Computed values

BEEF-vdW on rev-vdW-DF2 geometries predicts that an ordered monolayer of the phosphonic acid C12H11O3P (R-PO(OH)2 → RPO3H* + ½ H2, R = biphenyl-4-yl) on bare Au(111) (3.43 molecules per nm², 1 per cell) (remark: not checked against measurements; without the herringbone reconstruction) has an average reaction energy per adsorbate (uncoated surface and gas as reference, negative = favourable) of -0.53 eV and a φ (uncoated substrate) of 5.35 eV.

rev-vdW-DF2 gives an ordered monolayer of the carboxylic acid C12H24O3 (R-COOH → RCOO* + ½ H2, R = 11-hydroxyundecyl) on (111) face of bare iridium (1-molecule cell, 5.24 molecules/nm²) (remark: not checked against measurements; a thicker slab probably binds a little more strongly) an average reaction energy per adsorbate (uncoated surface and gas as reference, negative = favourable) of -1.61 eV and a SAM formation energy per area vs the unfunctionalized surface and gas-phase precursor (favorable when negative) of -8.5 eV/nm².

optB88-vdW on rev-vdW-DF2 geometries gives an ordered monolayer of the carboxylic acid C13H23F3O2 (R-COOH → RCOO* + ½ H2, R = 12,12,12-trifluorododecyl) on bare Ag(111) (3.47 molecules per nm², 1 per cell) (remark: not checked against measurements) an average reaction energy per adsorbate (uncoated surface and gas as reference, negative = favourable) of -1.74 eV.

optB88-vdW on rev-vdW-DF2 geometries gives an ordered monolayer of the alcohol C4H10O (R-OH → RO* + H*, R = butyl, H* on a surface anion) on bare (11̄02)-oriented α-Al₂O₃ substrate (1-molecule cell, 4.11 molecules/nm²) (remark: not checked against measurements) an average reaction energy per adsorbate (uncoated surface and gas as reference, negative = favourable) of -2.25 eV.

optB88-vdW on rev-vdW-DF2 geometries gives an ordered monolayer of the carboxylic acid C12H22O2 (R-COOH → RCOO* + ½ H2, R = undec-10-enyl) on (111) face of bare rhodium (1-molecule cell, 5.36 molecules/nm²) (remark: not checked against measurements) an average reaction energy per adsorbate (uncoated surface and gas as reference, negative = favourable) of -2.08 eV.

optB88-vdW on rev-vdW-DF2 geometries gives an ordered monolayer of the carboxylic acid C13H26O2 (R-COOH → RCOO* + H*, R = dodecyl, H* on a surface anion) on bare monoclinic ZrO₂(001) substrate (2-molecule cell, 2.48 molecules/nm²) (remark: not checked against measurements; the surface may rebuild to a lower form; includes a rearrangement of the surface) an average reaction energy per adsorbate (uncoated surface and gas as reference, negative = favourable) of -3.66 eV.

r²SCAN+rVV10 on rev-vdW-DF2 geometries predicts that an ordered monolayer of the phosphonic acid C11H23O3P (R-PO(OH)2 → RPO3H* + H*, R = undec-10-enyl, H* on a surface anion) on clean (101̄0) facet of AlN (2-molecule cell, 4.32 molecules/nm²) (remark: not checked against measurements; protons moved, so the layer isn't quite the equation's product; the molecules pull a cation off the surface, and may etch it) has an average reaction energy per adsorbate (uncoated surface and gas as reference, negative = favourable) of -6.79 eV.

r²SCAN+rVV10 on rev-vdW-DF2 geometries gives an ordered monolayer of the phosphonic acid C8H19O3P (R-PO(OH)2 → RPO3* + H2, R = octyl) on (111) face of bare platinum (2-molecule cell, 4.28 molecules/nm²) (remark: not checked against measurements) an average reaction energy per adsorbate (uncoated surface and gas as reference, negative = favourable) of -0.66 eV and a φ (uncoated substrate) of 5.84 eV.

BEEF-vdW on rev-vdW-DF2 geometries predicts that an ordered monolayer of the carboxylic acid C13H26O2 (R-COOH → RCOO* + H*, R = dodecyl, H* on a surface anion) on bare tetragonal SrTiO3(001), SrO-ended (4.95 molecules per nm², 3 per cell) (remark: not checked against measurements; includes a rearrangement of the surface) has an average reaction energy per adsorbate (uncoated surface and gas as reference, negative = favourable) of -2.60 eV.

BEEF-vdW on rev-vdW-DF2 geometries predicts that an ordered monolayer of the phosphonic acid C2H7O3P (R-PO(OH)2 → RPO3H* + ½ H2, R = ethyl) on (111) face of bare nickel (1-molecule cell, 3.85 molecules/nm²) (remark: not checked against measurements) has an average reaction energy per adsorbate (uncoated surface and gas as reference, negative = favourable) of -1.03 eV and a φ (uncoated substrate) of 5.28 eV.